First-principles data

Task: estimate the PBEsol ΔSCF on HSE06 geometries result for an In atom (bonded to 5 O at 2.04 to 2.34 Å; 2.9 Å from the defect's centre; 3.6 Å into the amorphous InGa3Zn2O8 from the interface) at C on O's site with added H (charge +7; 2.9 Å into the amorphous InGa3Zn2O8 from the interface) in a stack of a-HfO2-coated a-InGa3Zn2O8 (remark: atoms' shifts narrowly missed their lab check; one small model of the interface; includes a wider rearrangement of the stack; an unsure alignment; atoms move off their sites).
Answer: In 3d core-level shift relative to the same atom in the defect-free structure 0.75 eV, In 3d binding-energy shift excluding final-state screening, vs. the same atom with no defect 0.71 eV and ΔEB^final(In 3d), screening term only, vs. the same atom without the defect 0.04 eV

Q: What does r2SCAN+rVV10 give for the reaction Mg-O + NH3 → Mg-NH2 + H-O of one molecule with one Mg-O bond in glassy MgSiO3 (lowest-lying among such bonds considered) (remark: barely checked against measurements; a learned potential made the glass; probably about 0.2 eV too low, to judge by coupled cluster on molecules; the search is unsure in glasses with a metal; the attacked bond doesn't fully break)?
A: The barrier height ΔE‡ relative to the infinitely separated molecule and glass is -0.02 eV.

Q: What does binary-encounter-Bethe (BEB) theory on Hartree-Fock orbitals with an ωB97M-V threshold give for gaseous Zn(OH) (name: hydroxozinc) (remark: this method missed its lab check)?
A: The maximum total electron ionization cross section σ_max is 4.87 Å².

Task: estimate the RPBE//r2SCAN+rVV10 result for H-terminated Si(110) (one H per top Si atom) with 4.8 H per nm² replaced by I (A = 1.25 nm² per surface cell) (remark: r2SCAN+rVV10 missed its lab check on level shifts).
Answer: vacuum potential energy step change from the unmodified surface, relative to the deep-slab potential 0.46 eV